First-principles data

Task: estimate the PBEsol on r²SCAN+rVV10 geometries result for polar orthorhombic Pca2₁ HfO2 with Al on an Hf site paired with a vacant O site at the 180° domain wall on (010) (with the tetragonal pattern reversed and the polar layers in register, which is locally Pbca, charge +1, defect at (0, 0, 0) and (-0.25, -0.25, -0.25) of the non-polar parent's cell, 3-fold O site, one defect per 53 Å² of wall) (remark: not checked against measurements; the defect partly reverses its neighbours; the defect changes its form as the wall passes; a layer can be half reversed, so the wall's places are only nominal; uncorrected for its images' field, which can attract the wall).
Answer: E_b to the domain wall (positive if attractive) -0.061 eV

Q: What does rev-vdW-DF2 give for the reaction Ir(acac)3* → Ir(CH3C(O)CHC(CH2)O)(acac)2* + H* on Si-terminated IrSi(011) (axes b < a < c) (acac: acetylacetonate) (remark: the barrier may be too low, as DFT didn't follow the whole path)?
A: The stretched C-H bond length in the TS geometry (bond breaking) is 1.83 angstrom, the rigid-slab imaginary frequency at the first-order saddle point, given as a positive number is 179 1/cm, the net adsorbate charge at the transition state from Bader analysis is -1.33 e and the ZPE correction to E_a,fwd is -0.18 eV.

Task: estimate the DFT (r2SCAN) result for an O vacancy near the interface of Al2O3 on Ge(001) (1.4 Å into the amorphous Al2O3 from interface 1, the upper (001) face of Ge against Al2O3, at a site bonded to 1 Al + 1 Ge) (remark: one site in one model; a metastable level in HSE06; includes a wider rearrangement of the stack; the carrier is trapped on other atoms nearby; not converged with the cell's size; a lower structure may be missing; the same calculation in HSE06 missed its lab check).
Answer: E(+2/+1) − E_V, with E_V of Ge 0.18 eV

Task: estimate the hybrid DFT (HSE06) result for polar orthorhombic (Pca21) HfO2 with La on 6.25% of the cation sites and Ta on 6.25% of the cation sites (stress-free, one quasi-random Hf28La2Ta2O64 cell, single domain, axis 1 the long one and 3 along the polarization as counted from fluorite) (remark: not checked against measurements).
Answer: piezoelectric charge coefficient (d33) -2.0 pm/V, piezoelectric charge coefficient (d31) -5.6 pm/V, piezoelectric charge coefficient (d32) -1.1 pm/V, piezoelectric charge coefficient (d15) -4.2 pm/V, piezoelectric charge coefficient (d24) 6.0 pm/V and effective piezoelectric coefficient d33,f of a clamped film along c -3.78 pm/V

Q: What does RPBE//r²SCAN+rVV10 give for the etch step (*Si)2(*SiCl)CCl + HCl(g) → (*Si)(*SiCl)CHCl + *SiCl (HCl breaking the C-Si back bond; C in place of the reacting Si atom) on (2×1)-reconstructed Si(100) surface with each dimer atom capped by a single Cl (1.18 nm² cell) (remark: not checked against measurements)?
A: The pre-reaction adsorption energy (negative = favorable) is 0.06 eV and the product energy minus the sum of the isolated reactant energies is 0.66 eV.

Q: What does RPBE//rev-vdW-DF2 give for CCC(ads) → C2(ads) + C(ads) on Al-terminated RuAl(100)?
A: The barrier height from the adsorbed reactant to the transition state is 1.48 eV.

Task: estimate the ωB97X-D3(BJ) result for the gas-phase ligand exchange WOF4 + BH3 → WH(O)F3 + BH2F.
Answer: W-H bond length in the first product (bond formed by the reaction) 1.71 angstrom, Mayer bond order of the new W-H bond in the first product 0.94, charge on W in the first product from Hirshfeld population analysis 0.90 e, interatomic distance R(B-F) of the newly created bond in the second product 1.32 angstrom, BO_Mayer(B–F) of the new bond in product 2 1.21 and q_Hirshfeld(B) in product 2 0.26 e

Q: What does HSE06-D3//r²SCAN+rVV10 give for SiMe3(NMe2) adsorbed on hydroxylated monoclinic HfO2(-111), with 2.3 terminal OH and 2.3 bridging OH per nm² (coverage 0.76 per nm², intact) (remark: not checked against measurements)?
A: The adsorbate binding energy E_b (more negative = stronger binding) is -1.32 eV.